crystal  space group  case  functional  remark  result
NO(ads) on TiN(100) with N/Ti termination  -  -  detailed balance with unit sticking on rev-vdW-DF2  this method missed its lab check on binding energies  log10(k_des/s⁻¹) at 200 °C -2.8; log10(k_des/s⁻¹) at 300 °C 0.6; log10(k_des/s⁻¹) at 400 °C 3.0
3C-SiC  -  substitutional platinum impurity at the carbon site, q = +1, S = 1/2, n_def = 1 × 10²⁰ cm⁻³, no scattering by free electrons or holes  r²SCAN + T-matrix and Boltzmann transport  this method missed its lab check on dopants that give free carriers; leaves out scattering by the defect's spin or reorientation  lattice thermal conductivity κL at 300 K in the mass-only approximation for defect scattering 165 W/mK
the gas-phase dissociation TaCl5(NCMe)⁻ → TaCl4(NCMe)⁻ + Cl  -  NCMe: acetonitrile  ωB97M-V//ωB97X-D3(BJ)  not checked against measurements  0 K dissociation energy 4.09 eV
gas-phase reaction MoO2Cl2 + H2O → MoO2Cl(OH) + HCl  -  -  ωB97M(2)//PBE0-D3(BJ)  not checked against measurements; the barrier from the reactants' complex may be much higher  single-step enthalpy of the transition state relative to separated reactants at 298 K 49.1 kJ mol⁻¹
acid-base equilibrium [SbF3(OH)]⁻ + H2O ⇌ H⁺ + [SbF3(OH)2]²⁻ in water  -  -  ωB97M-V/SMD//B3LYP-D4 with 12 explicit outer waters  this method missed its lab check; the method's mean absolute error on like measurements is 1.6 log units  −log Ka at 25 °C 8.5; ΔrG° at 25 °C 48.6 kJ mol⁻¹
wurtzite AlN doped with 4.17% B on the cation sites  -  (0001) film, -2% biaxial strain, Al46B2N48 SQS cell, homogeneous polarization switching via the h-BN-like structure  r²SCAN  the same calculation in r2SCAN+rVV10 missed its lab check; real films switch at far lower fields  forward-switching intrinsic Ec, from the steepest gradient of the energy–polarization path 47.3 MV/cm; backward-switching intrinsic Ec, from the steepest gradient of the energy–polarization path 47.2 MV/cm
gaseous RhH(PF3)4⁺  -  doublet, cation of: hydridotetrakis(trifluorophosphine)rhodium  ωB97X-D3(BJ)  -  charge on the Rh atom from Hirshfeld population analysis (HPA) 0.11 e; charge on the H atom from Hirshfeld population analysis (HPA) -0.04 e; least positive Hirshfeld charge on one trifluorophosphine ligand 0.21 e; most positive Hirshfeld charge on one trifluorophosphine ligand 0.24 e; Hirshfeld spin density on Rh 0.64; Hirshfeld spin density on H 0.01
one Ru atom on free-standing monolayer 1H-MoS2 with a 21.8° tilt boundary of pentagons and heptagons, with S-S bonds  -  where it lands, in a periodic sheet of 120 atoms  HSE06+rVV10 on r²SCAN+rVV10 geometries  the cell has a second, opposite boundary; the spin state depends on the k-mesh  absolute HOMO level on the vacuum scale, atom side -5.78 eV; E_LUMO vs. vacuum level on the side with the atom -5.40 eV
gaseous tris(acetylacetonato)gallium (Ga(acac)3)  -  O atom (bonded to C and Ga; one of 6 alike), isolated gas-phase molecule  r²SCAN+rVV10  -  d_O-C 1.27 Å; d_O-Ga 1.95 Å
the reaction Rh(C2H4)2(Cp)* → Rh(cyclo[CCHCHCHCH])(C2H4)2* + H* on Rh(111) precovered with 12.7 H per nm²  -  1.57 nm² cell  harmonic transition-state theory on optB88-vdW//rev-vdW-DF2  the same calculation in rev-vdW-DF2 missed its lab check on clean surfaces' barriers; any barrier to entering the layer is left out; may be too fast, as any rise to the separated fragments isn't counted  log10 of the probability of reaction per impinging gas molecule at 300 °C, provided the layer does not block it 0.0
polar Pca2₁ Hf0.5Zr0.5O2 with cation-site fractions of 3.12% Gd and 3.12% Ta  -  cell relaxed to zero stress, single Hf15Zr15GdTaO64 SQS, lowest-energy polarization inversion path found with no imposed uniformity, 32 f.u.  r²SCAN+rVV10  not checked against measurements  ferroelectric switching barrier 51.1 meV per formula unit
the gas-phase reaction GeHBr3 → GeBr3 + H  -  -  r²SCAN-D4//PBE0-D3(BJ)  -  bond dissociation enthalpy at 298 K 296.2 kJ mol⁻¹
diamond cubic Si  Fd-3m  Rh on Si's site, net spin 0 μB at charge +1 and 1 μB at charge 0  DD-r²SCAN  such values missed their lab check  vertical luminescence energy for conduction-band electron capture, initial defect charge +1 0.42 eV; vertical photoionization energy for electron emission from charge state 0 0.75 eV; vertical emission energy for radiative hole capture at charge state 0 0.40 eV; vertical valence-band-to-defect transition energy, initial charge +1 0.73 eV
gaseous SbCl2(SMe)  -  -  PBE0-D3(BJ)  -  permanent electric dipole moment 1.29 D; HOMO energy, E_HOMO -7.47 eV; computed HOMO-LUMO energy gap 5.62 eV; ZPE 108.9 kJ mol⁻¹; standard molar entropy S°_m(298 K) 388 J/(mol K); calculated harmonic wavenumber of the strongest IR absorption band 347 cm^-1
the reaction SiBrI3* → SiI3* + Br* on Si-terminated TaSi2(10-12)  -  -  rev-vdW-DF2  not checked against measurements  reaction energy relative to isolated adsorbed species, without coadsorbate interactions -1.52 eV
surface step SiH4* + I* → SiH3* + HI* on the (111) face of molybdenum  -  -  optB88-vdW//rev-vdW-DF2  not checked against measurements  reaction energy relative to isolated adsorbed species, without coadsorbate interactions 0.86 eV
ferroelectric LiNbO3  R3c  interstitial As  HSE  the guest may have taken a host atom's site  nearest-neighbor As-O distance (charge state +5) 1.82 Å; nearest-neighbor As-O distance (charge state +3) 1.85 Å
wurtzite ZnO with Al on 8.33% of the cation sites and compensating vacancies on 4.17% of the cation sites  -  stress-free, one quasi-random Zn42Al4O48 cell  r²SCAN+rVV10  not checked against measurements  electromechanical coupling coefficient k_t² 9.5 %
FE ZrO2(111) (Pca2_1) between (111)-oriented platinum plates with no voltage across them  -  6 cation layers thick, fcc Pt strained to match the film, abrupt interfaces, single domain, polarization referenced to cubic fluorite  r²SCAN+rVV10  not checked against measurements  lower principal misfit strain in the electrode fitted to the film (+ tensile, − compressive) -2.6 %; higher principal misfit strain in the electrode fitted to the film (+ tensile, − compressive) 0.0 %
theta-Al2O3  -  oxygen vacancy neighboring a substitutional silicon impurity at the aluminum site, most favourable atomic arrangement for each defect charge  HSE  not checked against measurements  (+/0) defect level above the top of the valence band 5.50 eV; dε(+1/0)/dP, referenced to the VBM 3 meV/GPa; pressure coefficient of EC − ε(+1/0) 42 meV/GPa
Cd-substituted InP (F-43m, 3.7% Cd occupancy on the In site, 7.3×10²⁰ cm⁻³)  -  periodic dopant array, charge state q = 0, cell fixed to the undoped r2SCAN+rVV10 lattice, no SOC  r²SCAN  not checked against measurements  penetration of the Fermi level into the valence band of the impurity-free host with as many holes in a uniform negative background 0.195 eV
solid LiF  Fm-3m  etch reaction LiF(s) + Hhfac(g) → Li(hfac)(g) + HF(g)  RPBE//r²SCAN+rVV10  only r2SCAN+rVV10 has a lab check's verdict  energy of the overall reaction per atom removed 1.31 eV
CO2/a-InGaZnO4, clean amorphous surface  -  molecular adsorbate, areal density 0.86 nm⁻²  r²SCAN+rVV10  not checked against measurements; one small patch, and a learned potential made the glass; a bond of the surface opens  E_ads (negative for stable adsorption) -1.34 eV
gas-phase reaction HfEt4 + NH3 → HfEt3(NH2) + C2H6  -  -  r²SCAN-D4//PBE0-D3(BJ)  not checked against measurements  enthalpy of reaction at 298 K -125.8 kJ mol⁻¹